Calculated properties

We ran RPBE//r2SCAN+rVV10 on the etch step (*Ge)(*Si)SiCl2 + HCl(g) → (*Si)SiCl3 + *GeH (HCl breaking the Si-Ge back bond; once the site has reacted with 1 HCl) on Si₀.₅Ge₀.₅(100)-(2×1) surface, each dimer atom capped by one Cl (1.22 nm² cell) (remark: r2SCAN+rVV10 missed its lab check on barriers; includes the strain of a crowded layer; one random arrangement of the alloy) and found that its activation energy from the adsorbed state is 2.03 eV, its relative energy of the transition state, with the separated reactants as zero is 2.11 eV and its overall energy barrier (largest energy rise from any state to any later state) is 2.11 eV.
We ran r²SCAN on interstitial Na in cubic diamond (C) and found that its Q_Bader(Na), q = +1 is 0.74 e and its Q_Bader(Na), q = 0 is 0.74 e.